When NaErS2 (R-3m, #166) (T/K = 300) is calculated with r2SCAN, the a-axis phonon thermal conductivity κ_ph is 5.5 W/m·K, the LTC along the b-axis is 5.5 W/m·K and the lattice part of the thermal conductivity along c is 2.2 W/m·K.
We ran r2SCAN+U on Bi2NiO6 (Pnnm) (at 300 K) and found that its a-axis phonon thermal conductivity κ_ph is 9.5 W/m·K, its LTC along the b-axis is 20 W/m·K and its lattice part of the thermal conductivity along c is 10 W/m·K.